Computed values

When the LaY3Rh3PtSbTe3 (11-21) surface (P63mc, No. 186) is calculated with r2SCAN+rVV10, the surface energy σ is 1.23 J/m^2. When the Na2Mg3F8 (100) surface (C2/m, No. 12) is calculated with r2SCAN+rVV10, the surface energy σ is 0.44 J/m^2. We ran r2SCAN+rVV10 on the NaGa3SnP4 (11-20) surface (P3m1, No. 156) and found that its surface energy σ is 1.07 J/m^2. When the Al4Zr3O12 (201) surface (P4/nbm, No. 125) is calculated with DFT (r2SCAN), the surface energy σ is 1.47 J/m^2. We ran DFT (r2SCAN) on the TlCuHfS3 (100) surface (Pnma, No. 62) and found that its surface energy σ is 0.18 J/m^2. When the CsAgCdTe2 (101) surface (Pnma, No. 62) is calculated with r2SCAN+rVV10, the surface energy σ is 0.40 J/m^2. We ran r2SCAN+rVV10 on the SrPdO3 (011) surface (Pnma, No. 62) (remark: may be polar) and found that its surface energy σ is 1.67 J/m^2. We ran DFT (r2SCAN) on the (10-12) surface of V3AlC2 (P63/mmc) and found that its surface energy σ is 2.46 J/m^2. When the (110) surface of RbHgAlSe3 (P21/c) is calculated with DFT (r2SCAN), the surface energy σ is 0.09 J/m^2. We ran DFT (r2SCAN) on the Tl2Ta4O11 (100) surface (C2/c, No. 15) and found that its surface energy σ is 0.79 J/m^2. When the Tl2Sb2O(PO4)2 (210) surface (P-1, No. 2) is calculated with DFT (r2SCAN), the surface energy σ is 0.14 J/m^2. When the (10-12) surface of NaSnP (P63mc) is calculated with r2SCAN+rVV10 (remark: may be polar), the surface energy σ is 0.76 J/m^2. When the K4Zn2Sn12Ge9 (111) surface (P42/mmc, No. 131) is calculated with DFT (r2SCAN) (remark: may be polar), the surface energy σ is 0.61 J/m^2. When the (11-20) surface of GaGeP (P3m1) is calculated with DFT (r2SCAN), the surface energy σ is 0.97 J/m^2. When the (331) surface of TaRhGe (F-43m) is calculated with r2SCAN+rVV10 (remark: may be polar), the surface energy σ is 2.60 J/m^2. We ran DFT-PBEsol on the LiNiPdSb (112) surface (P4/nmm, No. 129) (non-spin-polarized) and found that its surface energy σ is 0.96 J/m^2. We ran DFT (r2SCAN) on the β′-molybdenum trioxide (10-2) surface and found that its surface energy σ is 0.66 J/m^2. When the P4O6Se (10-2) surface (P21/c, No. 14) is calculated with r2SCAN+rVV10, the surface energy σ is 0.15 J/m^2. We ran DFT (r2SCAN) on the Ti5VC4 (001) surface (C2/m, No. 12) and found that its surface energy σ is 2.33 J/m^2. When the (011) surface of NaPtRhO4 (Imma) is calculated with DFT (r2SCAN), the surface energy σ is 1.50 J/m^2. We ran DFT (r2SCAN) on the (11-21) surface of ZnBe5Te6 (P3m1) and found that its surface energy σ is 0.48 J/m^2. When the CsRbCdSnTe4 (110) surface (P-42c, No. 112) is calculated with r2SCAN+rVV10 (remark: may be polar), the surface energy σ is 0.66 J/m^2. When a (101)-oriented surface of kyanite (Al2SiO5) (P-1, No. 2) is calculated with DFT (r2SCAN), the surface energy σ is 1.47 J/m^2. When the Rh3Sn2Ge (0001) surface (P-62m, No. 189) is calculated with DFT (r2SCAN), the surface energy σ is 1.36 J/m^2. We ran DFT (r2SCAN) on the (40-1) surface of AlNbO3 (C2/m) and found that its surface energy σ is 1.87 J/m^2. We ran DFT (r2SCAN) on the PrNdW2N6 (010) surface (Pc, No. 7) and found that its surface energy σ is 1.49 J/m^2. We ran DFT (r2SCAN) on the barium gallate (11-24) surface (P-31m, No. 162) and found that its surface energy σ is 0.96 J/m^2. We ran DFT (r2SCAN) on the (010) surface of AgZn3AuO5 (Cm) and found that its surface energy σ is 1.21 J/m^2. We ran DFT (r2SCAN) on the ordered Mg0.5Zn0.5Br2 (11-1) surface (P2/m, No. 10) and found that its surface energy σ is 0.13 J/m^2. When the La6Mg23Bi (311) surface (Fm-3m, No. 225) is calculated with DFT (r2SCAN), the surface energy σ is 0.91 J/m^2. When the Mg2BeN2 (100) surface (I4/mmm, No. 139) is calculated with DFT (r2SCAN), the surface energy σ is 0.99 J/m^2. We ran DFT (r2SCAN) on the (11-1) surface of La2LuTh4N7 (P1) and found that its surface energy σ is 1.25 J/m^2.